First-principles data

Crystal, System, Functional, Remark, Minimum Co-Al distance [Å], Minimum Co-Ni distance [Å], "Δδn (normal expansion, relative to clean GB) [Å]"
Co substituting for Ni at the Σ3 (112)[1-10] symmetric tilt grain boundary in CsCl-type NiAl, 4.98 solute atoms per nm², DFT-r2SCAN, the solute's site lies off the boundary plane, 2.44, 2.85, 0.01